PBEsol at r2SCAN's lattice predicts that a silicon-for-hafnium substitution in monoclinic HfO$_2$ (space group P2$_1$/c) (charge -1, C1 symmetry, local vibrational mode: the highest of 2, mainly a stretch of O-Si) (remark: its lab check passed, but had no case like this) has a harmonic wavenumber of 824 cm-1. r²SCAN gives an O vacancy near the interface of amorphous HfO2 on amorphous InGaZn4O7 (2.0 Å into the amorphous InGaZn4O7 from interface 2, at a site bonded to 1 Ga + 1 In + 2 Zn) (remark: one site in one model; a metastable level in HSE06; the glass itself may hold the carrier; includes a wider rearrangement of the stack; not converged with the cell's size; the same calculation in HSE06 missed its lab check) a transition level above valence band of amorphous InGaZn4O7 (+1/0) of 1.01 eV. RPBE gives Ag self-diffusion along the Σ17 (410)[001] symmetric tilt grain boundary in fcc Ag (remark: the same calculation in r2SCAN missed its lab check) a formation energy of the Ag vacancy of 0.27 eV and a formation energy of the Ag self-interstitial of 0.17 eV. HISS gives a substitutional rhodium dopant in Ge (total magnetization (μB): 1 for q = 0, 0 for q = -1) (remark: such values missed their lab check) an emission width at 0 K (electron capture at charge 0) of 0.11 eV and an emission width at 0 K (hole capture at charge -1) of 0.11 eV. r2SCAN+rVV10 predicts that the reaction O-H* + MoO2(acac)2 → O-MoO2(acac)* + Hacac (MoO2(acac)2 = bis(acetylacetonato)dioxomolybdenum) on amorphous WO$_3$ with an OH density of 4.1 nm⁻², as a model of native W oxide (supercell area of 1.46 nm²) (remark: not checked against measurements; one patch of a glass that a learned potential made) has a reaction energy (from the separated reactants to the separated products) of -0.87 eV. PBE0-D3(BJ)//ωB97X-D3(BJ) predicts that the gas-phase dissociative ionization e⁻ + WO(OMe)2 → W(OMe)2 + O⁺ + 2 e⁻ (remark: not checked against measurements; a ground state's spin is unsure) has a thermochemical threshold energy at 0 K of 21.16 eV. r2SCAN+rVV10 gives the reaction [C2H3O2]* + Hf(NMe2)4 → NMe2* + [C2H3O2]Hf(NMe2)3* (Hf(NMe2)4 = tetrakis(dimethylamido)hafnium) at a full inhibitor layer of acetic acid (bound by AcOH + OH* → C2H3O2* + H2O; 5.6 per nm²) on Cu2O(100) with 5.6 bridging OH per nm² (a model of copper's native oxide) (1.43 nm² cell) (remark: not checked against measurements; in the adsorbed product the ligand only bridges to the surface) a reaction energy (from the separated reactants to the adsorbed products) of -0.34 eV. scalar-relativistic r2SCAN gives the barium–osmium neutral-atom pair in isolation (most stable electronic state found, plus sign indicates excess positive charge on the Os side) a dipole moment (0.9 Å apart) of 3.06 D, a dipole moment (1 Å apart) of -0.72 D, a dipole moment (1.1 Å apart) of -0.96 D, a dipole moment (1.2 Å apart) of -0.78 D, a dipole moment (1.3 Å apart) of -0.64 D and a dipole moment (1.4 Å apart) of -0.65 D. rev-vdW-DF2 gives Al–ligand bond cleavage on Al-terminated Al$_3$Ti(110) (Al(N(CH$_3$)$_2$)I* → AlI* + N(CH$_3$)$_2$*) a Al-N distance in the transition state (breaking bond) of 3.08 Å, a magnitude of the transition state's imaginary frequency (rigid slab) of 135 cm-1, a net Bader charge on the adsorbate in the transition state of -1.00 e and a zero-point correction to the forward barrier of -0.04 eV. ωB97X-D3(BJ) gives gaseous SnCl3(NH2) (name: amidotrichlorotin) a Hirshfeld charge on the Sn atom of 0.60 e, a least positive Hirshfeld charge on one Cl atom of -0.18 e, a most positive Hirshfeld charge on one Cl atom of -0.16 e and a Hirshfeld charge on the amido ligand of -0.09 e. LC-ωPBE-D3(BJ)/SMD//B3LYP-D4 with no outer waters gives the aqueous conversion of [NbOF3(H2O)2] (distorted octahedral, singlet) to [NbOF3(H2O)] (square pyramidal, singlet) (balancing H2O in the liquid state) (remark: not checked against measurements) a standard Gibbs energy change at 25 °C of 14.9 kJ/mol. ωB97M-V//ωB97X-D3(BJ) predicts that the gas-phase protolysis Al(CH3)2Cl + HI → Al(CH3)ClI + CH4 has a reaction enthalpy at 298 K of -140.7 kJ/mol, a Gibbs energy of reaction at 100 °C and 1 bar of -140.1 kJ/mol, a Gibbs energy of reaction at 200 °C and 1 bar of -139.9 kJ/mol, a Gibbs energy of reaction at 300 °C and 1 bar of -139.5 kJ/mol and a Gibbs energy of reaction at 400 °C and 1 bar of -138.9 kJ/mol. LAK on r2SCAN geometries gives a Ga atom (bonded to 5 O at 1.88 to 2.02 Å) in amorphous In-Ga-Zn oxide (In:Ga:Zn = 2:1:1) (defect-free, quenched sample 4) (remark: such values missed their lab check; a learned potential made the glass) a quadrupole coupling C_Q of ⁷¹Ga of 15.1 MHz. HSE06 on r2SCAN geometries predicts that an O atom (neighbours Zn at 1.91 Å (which has 4 O), Zn at 1.92 Å (4 O), Zn at 2.01 Å (4 O), Zn at 2.02 Å (5 O); 2.46 Å from the defect) at interstitial H (charge 0; as H on metal; nearest metals Zn at 1.8 Å, In at 2.0 Å, Zn at 3.1 Å, In at 3.1 Å and Zn at 3.1 Å) in amorphous mixed oxide of indium, gallium and zinc in the atomic proportions 4:2:3 (remark: a learned potential made the glass; the structure isn't a minimum in HSE06; this form is never the stable one in HSE06) has an isotropic ¹⁷O hyperfine coupling of -22.6 MHz, a principal ¹⁷O hyperfine value (smallest in size) of -9.6 MHz, a principal ¹⁷O hyperfine value (middle in size) of -9.8 MHz and a principal ¹⁷O hyperfine value (largest in size) of -48.3 MHz. HSE06-D3(BJ)//r2SCAN+rVV10 gives the etch step CHF3(g) → CF2 (near the surface, with no covalent bond to it) + F (on 1 Ga) + H (on 1 N) (CHF3 breaking its C-F bond) on pristine GaN(10$\bar{1}$0) (in-plane cell area of 0.99 nm²) a calculated gap of the thin slab with its surface states (before the step) of 2.82 eV, a highest occupied level of the slab (before the step, relative to vacuum) of -6.32 eV, a lowest unoccupied level of the slab (before the step, relative to vacuum) of -3.50 eV, a calculated gap of the thin slab with its surface states (at the transition state) of 2.74 eV and a calculated gap of the thin slab with its surface states (with the products adsorbed) of 2.64 eV. LAK + Boltzmann transport with a constant relaxation time gives hexagonal ZrRuP (r2SCAN-relaxed structure) (remark: the same calculation in r2SCAN missed its lab check on Hall coefficients for a constant mean free path; a component's sign depends on the scattering that is assumed; so anisotropic that a polycrystal's value can lie far from the mean) an ordinary weak-field Hall coefficient at 295 K (negative if electron-like) (field along a) of -0.204 ×10⁻¹⁰ m³/C, an ordinary weak-field Hall coefficient at 295 K (negative if electron-like) (field along c) of 16.9 ×10⁻¹⁰ m³/C and an ordinary weak-field Hall coefficient at 295 K (negative if electron-like) (averaged over directions) of 5.51 ×10⁻¹⁰ m³/C.